First-principles data

## K$_{2}$PbTe$_{2}$ in Cmc2$_{1}$, neutral Te vacancy ($\mathrm{V_{Te}}$), Te-rich chemical potentials
r²SCAN+rVV10 results
formation energy: 2.66 eV

## AlBO$_{4}$Pb in Pnma, neutral O vacancy ($\mathrm{V_{O}}$), O-rich chemical potentials
r2SCAN results
formation energy: 5.92 eV

## AgAlTe$_{4}$Zn$_{2}$ in I$\bar{4}$, neutral Ag vacancy ($\mathrm{V_{Ag}}$), Ag-rich chemical potentials
r²SCAN+rVV10 results
formation energy: 0.63 eV

## Cd$_{2}$O$_{3}$Rb$_{2}$ in P2$_{1}$/c, neutral Cd vacancy ($\mathrm{V_{Cd}}$), Cd-rich chemical potentials
r2SCAN results
formation energy: 4.26 eV

## Cd4ZnTe5 in I-4, neutral Cd vacancy, Cd-rich
r²SCAN+rVV10 results
formation energy: 2.79 eV

## O$_{4}$SiZn$_{2}$-III, neutral Si vacancy ($\mathrm{V_{Si}}$), Si-rich chemical potentials
r2SCAN results
formation energy: 13.59 eV

## Co$_{3}$Li$_{2}$NbO$_{8}$ in P6$_{3}$mc, neutral O vacancy ($\mathrm{V_{O}}$), O-rich chemical potentials
r²SCAN+rVV10 results
formation energy: 3.86 eV

## orthorhombic N$_{5}$Ta$_{3}$, neutral Ta vacancy ($\mathrm{V_{Ta}}$), Ta-rich chemical potentials
r2SCAN results
formation energy: 8.74 eV

## Ba$_{2}$La$_{2}$Se$_{5}$ in Cmce, neutral Ba vacancy ($\mathrm{V_{Ba}}$), Ba-rich chemical potentials
r2SCAN results
formation energy: 6.18 eV

## Zn2NiTa2O8 in C2/c, neutral O vacancy, O-rich
r²SCAN+U results
formation energy: 5.10 eV

## RbAgBi2O4 in C2/m, neutral Bi vacancy, Bi-rich
r2SCAN results
formation energy: 5.10 eV

## BeCu$_{2}$SiTe$_{4}$ in I$\bar{4}$, neutral Si vacancy ($\mathrm{V_{Si}}$), Si-rich chemical potentials
r²SCAN+rVV10 results
formation energy: 1.74 eV

## gratonite (As$_{4}$Pb$_{9}$S$_{15}$), neutral S vacancy ($\mathrm{V_{S}}$), S-rich chemical potentials
r²SCAN+rVV10 results
formation energy: 1.75 eV

## CeTi4N6 in Cmcm, neutral N vacancy, N-rich
r2SCAN results
formation energy: 2.43 eV

## AlCdCuTe$_{3}$ in Cm, neutral Cd vacancy ($\mathrm{V_{Cd}}$), Cd-rich chemical potentials
r²SCAN+rVV10 results
formation energy: 1.29 eV

## Ag$_{3}$Te$_{4}$Zr in P$\bar{4}$3m, neutral Te vacancy ($\mathrm{V_{Te}}$), Te-rich chemical potentials
r²SCAN+rVV10 results
formation energy: 1.96 eV